Calculated properties

According to vdW-DF3-opt2, Ta4TiPt3 in Cmmm (remark: doubtful: it includes the strain energy of another functional's geometry) has an energy of mixing from Ta5Pt3 and Ti5Pt3 in the Cmmm structure of -1.411 meV/atom.